Computed values

According to HSE06, Pt on the Li site in Ca2Li4MgN6Si2 (No. 12) (on 1 of 12 sublattice sites) has a lattice constant a of 5.992 Å, a lattice constant b of 9.787 Å, a lattice constant c of 5.685 Å, a mean distance from the doped site to its 7 nearest neighbours of 2.416 Å and a change in volume per atom of 3.874 %.

At the HISS level, the (100) surface of CdZn2S3 (Imm2) (5.8 Å film) shows an ionization energy of 6.96 eV.